Simulation summary

Calculations on Mg2ZnS2Se (space group #36) with MACE-MPA-0 (machine-learned potential) (remark: without LO-TO splitting) yield a highest phonon wavenumber at q = 0 (without LO–TO splitting) of 313 cm⁻¹.

With MACE-MPA-0+D3(BJ) (machine-learned potential), we obtain for Hf2PtS2Se4 (space group #8) (-1% uniaxial strain along [001]) a cell volume per atom of 22 Å³/atom.